Q: What does PBE give for Al4As3P in P-43m (remark: doubtful: it includes the strain energy of another functional's geometry)?
A: The enthalpy of formation is -0.5 eV atom⁻¹.

Task: estimate the revPBE result for Pb2AlTaO6 in Fm-3m.
Answer: enthalpy of formation -2.0 eV atom⁻¹

Task: estimate the PET-MAD-S 1.6 (machine-learned potential) result for Zr2SiGe in Pmn21.
Answer: enthalpy of formation -0.9 eV atom⁻¹

Task: estimate the LDA result for InGaAlN$_3$ in Cm (remark: doubtful: it includes the strain energy of another functional's geometry).
Answer: enthalpy of formation -1.0 eV atom⁻¹

Task: estimate the PBE result for GeSiO$_4$ in Pmn2$_1$ (remark: doubtful: it includes the strain energy of another functional's geometry).
Answer: enthalpy of formation -2.0 eV atom⁻¹

Q: What does SevenNet-0 (machine-learned potential) give for Pt$_2$Pd$_2$AlZn$_3$ in Fmm2 (remark: doubtful: it relaxed to a cell whose proportions differ from the given one's by over 8%)?
A: The enthalpy of formation is -0.7 eV atom⁻¹.

Q: What does WC give for PtBi$_2$ in I4/mmm (remark: doubtful: it includes the strain energy of another functional's geometry)?
A: The enthalpy of formation is -0.1 eV atom⁻¹.

Task: estimate the PBEsol result for CdSiNSb in P3m1 (remark: doubtful: it includes the strain energy of another functional's geometry).
Answer: enthalpy of formation 0.1 eV atom⁻¹

Q: What does PBEsol give for KLaTi$_2$O$_6$ in I$\bar{4}$2m?
A: The enthalpy of formation is -3.1 eV atom⁻¹.

Q: What does PBEsol give for Ge2BiSbTe5 in Cm (remark: doubtful: it includes the strain energy of another functional's geometry)?
A: The enthalpy of formation is -0.1 eV atom⁻¹.

Q: What does PBE give for CdHg$_5$S$_5$Se in P3m1?
A: The enthalpy of formation is -0.3 eV atom⁻¹.

Q: What does PBE+D3(BJ) give for TaWSe4 in Pmmn?
A: The enthalpy of formation is -0.7 eV atom⁻¹.

Task: estimate the PBE result for YScIn2N4 in Pmm2.
Answer: enthalpy of formation -0.7 eV atom⁻¹

Q: What does PBE+D3(BJ) give for In$_5$GaAl$_4$P$_{10}$ in Pm (remark: doubtful: it includes the strain energy of another functional's geometry)?
A: The enthalpy of formation is -0.3 eV atom⁻¹.

Q: What does MACE-MPA-0 (machine-learned potential) give for Al2 Ga1 In1 Sb4 in #16?
A: The enthalpy of formation is 0.0 eV atom⁻¹.

Task: estimate the vdW-DF-cx result for CsRb$_3$Cl$_4$ in Im$\bar{3}$m.
Answer: enthalpy of formation -2.4 eV atom⁻¹